First-principles data

## Cs2CrO3 in Cmce
r2SCAN+U results
ΔH_f: -1.97 eV atom⁻¹

## monoclinic Cr3TlO8 in C2/m
r2SCAN results
ΔH_f: -1.88 eV atom⁻¹

## hexagonal LaAgO2 in P63/mmc
PBE results
ΔH_f: -2.20 eV atom⁻¹

## rhombohedral Cd4KAs3 in R-3m
PBE results
ΔH_f: -0.26 eV atom⁻¹

## cubic Ir4Rh3Fe9 in Pm-3m
r2SCAN results
ΔH_f: -0.18 eV atom⁻¹

## hexagonal ordered ZrBr1.5Cl0.5 in P-6m2
r2SCAN+rVV10 results
ΔH_f: -1.64 eV atom⁻¹

## cubic TiCsBr3 in Pm-3m
r2SCAN+rVV10 results
ΔH_f: -1.63 eV atom⁻¹

## monoclinic Ga2CaO4 in P21/m
r2SCAN+rVV10 results
ΔH_f: -2.50 eV atom⁻¹

## C15 Fe2Np
PBE results
ΔH_f: 0.01 eV atom⁻¹

## Cs2MgSiO4 in I-4
r2SCAN results
ΔH_f: -2.64 eV atom⁻¹

## tetragonal EuTl2F8 in I4/mmm
r2SCAN+rVV10 results
ΔH_f: -2.68 eV atom⁻¹

## triclinic MnCuF4 in P-1
r2SCAN+rVV10 results
ΔH_f: -2.38 eV atom⁻¹

## monoclinic ZrCs2Te3 in C2/m
PBE results
ΔH_f: -1.03 eV atom⁻¹

## triclinic AgSrLiC4 in P1
r2SCAN results
ΔH_f: 0.21 eV atom⁻¹

## orthorhombic IrSc2 in Fddd
PBE results
ΔH_f: -0.75 eV atom⁻¹

## tetragonal Ni2ZrLiH6 in P4/mmm
PBEsol results
ΔH_f: -0.41 eV atom⁻¹

## rhombohedral SnCoF6 in R-3
PBE results
ΔH_f: -2.19 eV atom⁻¹

## monoclinic ScCs3F6 in P21/c
r2SCAN results
ΔH_f: -3.55 eV atom⁻¹

## tetragonal IrTa5B2 in I4/mcm
PBE results
ΔH_f: -0.52 eV atom⁻¹

## GaAlAs2 in R3m
r2SCANh results
ΔH_f: -0.57 eV atom⁻¹

## cubic ScB2 in Fd-3m
r2SCAN results
ΔH_f: 0.06 eV atom⁻¹
experiment: ScB2 (AlB2 type, P6/mmm): formation enthalpy = -307 kJ/mol, or -1.061 eV/atom (solution calorimetry)

## orthorhombic Ti2OF5 in Imm2
r2SCAN+U results
ΔH_f: -3.57 eV atom⁻¹

## Fe2WSi in P3m1
r2SCAN results
ΔH_f: -0.08 eV atom⁻¹

## Rb2FeF6 in I4/mmm
HSE06 results
ΔH_f: -2.57 eV atom⁻¹

## monoclinic TaCrEu2O6 in P21/c
PBE results
ΔH_f: -2.79 eV atom⁻¹

## hexagonal Sn2Ni6Si in P-62m
r2SCAN results
ΔH_f: -0.23 eV atom⁻¹

## Pu3Si in Pm-3m
r2SCAN results
ΔH_f: -0.48 eV atom⁻¹

## Li3La2Bi3 in R-3m
r2SCAN+rVV10 results
ΔH_f: -0.99 eV atom⁻¹

## hexagonal Fe3TaTiSi in P63mc
r2SCAN results
ΔH_f: -0.42 eV atom⁻¹

## TiTaMoB7 in R-3m
r2SCAN results
ΔH_f: -0.67 eV atom⁻¹

## LiYF4 in Cmcm
PBE results
ΔH_f: -3.65 eV atom⁻¹

## monoclinic AlFeLa2O6 in P21/c
r2SCAN+U results
ΔH_f: -3.26 eV atom⁻¹